crystal  symmetry  case  functional  remark  result
CuV2  P2_1/m, no. 11  -  PBEsol  -  elastic-constant Debye temperature TD 408.1 K
CsBe4P3  P4/mmm  -1% uniaxial strain along [100]  GAM  doubtful  ε(0) 14
CdHg2Te5Zn2  Imm2, no. 44  -  PBEsol  without LO-TO splitting  top zone-centre optical mode 178 cm-1
K4SeTe  R-3m, no. 166  -  PBEsol  doubtful: two programs disagree under PBEsol  orientationally averaged effective hole mass (harmonic average) 4.353 m_0